First-principles data

Q: What does HSE06@PBE give for BeIBr in Ima2, No. 46?
A: The theoretical E$_g$ (direct) is 5.554 eV.

Task: estimate the HSE06@PBE result for Mg3ZnSe4 in P-6m2.
Answer: theoretical E$_g$ (direct) 1.566 eV

Task: estimate the PBEsol result for stannite Cu2ZnSiTe4 in I-42m.
Answer: theoretical E$_g$ (direct) 0.219 eV
Measurements on it find a band gap of 1.47 eV (stannite, 300 K, direct).

Task: estimate the GW (G₀W₀@LDA) result for HfSnS$_2$Se$_2$ in P3m1, No. 156 (-2.4% biaxial strain in the (0001) plane).
Answer: theoretical E$_g$ (direct) 1.601 eV